{"compound": "a-In-Ga-Zn-O (In:Ga:Zn = 2:1:3) containing an H_i defect", "system": "162-atom sample no. 7", "method": "HISS + transition-state theory with r2SCAN prefactors", "remark": "a learned potential made the glass; the activation energy is too high, to judge by measurements", "log10 D0 (cm²/s), q = +1, 100–400 °C": -1.8}
{"compound": "a-In-Ga-Zn-O (In:Ga:Zn = 5:1:6) containing an H_i defect", "system": "162-atom sample no. 1", "method": "HSE06 (relaxed in HSE06) + transition-state theory with r2SCAN prefactors", "remark": "a learned potential made the glass; the activation energy is too high, to judge by measurements", "log10 D0 (cm²/s), q = +1, 100–400 °C": -0.9}